{"compound": "Ga3AlSb4", "space_group": "P-43m, cubic", "system": "T = 600 K", "method": "r2SCAN+rVV10", "κ_lat [W/m-K]": 16, "lattice contribution to thermal conductivity in the isotopically pure limit [W/m-K]": 16, "lattice thermal conductivity at a crystallite size of 100 nm [W/m-K]": 5.6, "phonon thermal diffusivity D_ph [mm²/s]": 11, "constant-volume heat capacity [MJ/(m³ K)]": 1.42, "mode-heat-capacity-weighted average anharmonic linewidth as a percentage of frequency": 1.2}
{"compound": "Cu2MgGeSe4", "space_group": "I-42m, tetragonal", "system": "T = 300 K", "method": "r²SCAN", "κ_lat [W/m-K]": 4.8, "lattice contribution to thermal conductivity in the isotopically pure limit [W/m-K]": 4.9, "lattice thermal conductivity at a crystallite size of 100 nm [W/m-K]": 2.3, "phonon thermal diffusivity D_ph [mm²/s]": 2.8, "constant-volume heat capacity [MJ/(m³ K)]": 1.73, "mode-heat-capacity-weighted average anharmonic linewidth as a percentage of frequency": 2.3}
{"compound": "K2PdF4", "space_group": "C2/m, monoclinic", "system": "T = 300 K", "method": "r²SCAN", "κ_lat [W/m-K]": 1.7, "lattice contribution to thermal conductivity in the isotopically pure limit [W/m-K]": 1.7, "lattice thermal conductivity at a crystallite size of 100 nm [W/m-K]": 1.4, "phonon thermal diffusivity D_ph [mm²/s]": 0.80, "constant-volume heat capacity [MJ/(m³ K)]": 2.14, "mode-heat-capacity-weighted average anharmonic linewidth as a percentage of frequency": 5.6}
{"compound": "SrZn2As2", "space_group": "P-3m1", "system": "at 300 K", "method": "r²SCAN", "κ_lat [W/m-K]": 5.0, "lattice contribution to thermal conductivity in the isotopically pure limit [W/m-K]": 5.1, "lattice thermal conductivity at a crystallite size of 100 nm [W/m-K]": 3.3, "phonon thermal diffusivity D_ph [mm²/s]": 2.8, "constant-volume heat capacity [MJ/(m³ K)]": 1.78, "mode-heat-capacity-weighted average anharmonic linewidth as a percentage of frequency": 2.1}
{"compound": "o-MgB12C2", "system": "T = 300 K", "method": "r²SCAN", "κ_L,a [W/m-K]": 45, "κ_lat (b axis) [W/m-K]": 25, "lattice thermal conductivity κ_l in the c direction [W/m-K]": 47}
{"compound": "Sr3LaMnCrO8", "space_group": "Amm2", "system": "at 300 K", "method": "r2SCAN+U", "κ_L,a [W/m-K]": 6.3, "κ_lat (b axis) [W/m-K]": 6.3, "lattice thermal conductivity κ_l in the c direction [W/m-K]": 5.2}
{"compound": "CoPt2O6", "space_group": "P-31m", "system": "at 600 K", "method": "r2SCAN+U", "remark": "metallic, and in good metals electrons carry most of the heat; the lattice part leaves out scattering by electrons, so may be too high", "κ_lat [W/m-K]": 9.4, "lattice contribution to thermal conductivity in the isotopically pure limit [W/m-K]": 9.4, "lattice thermal conductivity at a crystallite size of 100 nm [W/m-K]": 7.1, "phonon thermal diffusivity D_ph [mm²/s]": 2.6, "constant-volume heat capacity [MJ/(m³ K)]": 3.55, "mode-heat-capacity-weighted average anharmonic linewidth as a percentage of frequency": 1.4}
{"compound": "Ca3MnN3", "space_group": "Cmcm, orthorhombic", "system": "T = 600 K", "method": "r²SCAN", "κ_lat [W/m-K]": 3.8, "lattice contribution to thermal conductivity in the isotopically pure limit [W/m-K]": 3.8, "lattice thermal conductivity at a crystallite size of 100 nm [W/m-K]": 3.0, "phonon thermal diffusivity D_ph [mm²/s]": 1.5, "constant-volume heat capacity [MJ/(m³ K)]": 2.56, "mode-heat-capacity-weighted average anharmonic linewidth as a percentage of frequency": 3.7}
{"compound": "Zn3P2S8", "space_group": "P-4n2, tetragonal", "system": "T = 600 K", "method": "r²SCAN", "κ_lat [W/m-K]": 2.1, "lattice contribution to thermal conductivity in the isotopically pure limit [W/m-K]": 2.1, "lattice thermal conductivity at a crystallite size of 100 nm [W/m-K]": 1.5, "phonon thermal diffusivity D_ph [mm²/s]": 1.2, "constant-volume heat capacity [MJ/(m³ K)]": 1.85, "mode-heat-capacity-weighted average anharmonic linewidth as a percentage of frequency": 4.4}
{"compound": "V3AsTe3", "space_group": "P63/m", "system": "at 600 K", "method": "r²SCAN", "κ_L,a [W/m-K]": 1.6, "κ_lat (b axis) [W/m-K]": 1.6, "lattice thermal conductivity κ_l in the c direction [W/m-K]": 2.8}
{"compound": "CoP2O6", "space_group": "C2/c", "system": "at 600 K", "method": "r2SCAN+U", "κ_lat [W/m-K]": 2.7, "lattice contribution to thermal conductivity in the isotopically pure limit [W/m-K]": 2.7, "lattice thermal conductivity at a crystallite size of 100 nm [W/m-K]": 2.5, "phonon thermal diffusivity D_ph [mm²/s]": 0.89, "constant-volume heat capacity [MJ/(m³ K)]": 3.08, "mode-heat-capacity-weighted average anharmonic linewidth as a percentage of frequency": 4.3}
{"compound": "SrZnMn(PO4)2", "space_group": "P-1, triclinic", "system": "T = 600 K", "method": "r2SCAN+U", "κ_lat [W/m-K]": 1.4, "lattice contribution to thermal conductivity in the isotopically pure limit [W/m-K]": 1.4, "lattice thermal conductivity at a crystallite size of 100 nm [W/m-K]": 1.3, "phonon thermal diffusivity D_ph [mm²/s]": 0.47, "constant-volume heat capacity [MJ/(m³ K)]": 2.99, "mode-heat-capacity-weighted average anharmonic linewidth as a percentage of frequency": 6.3}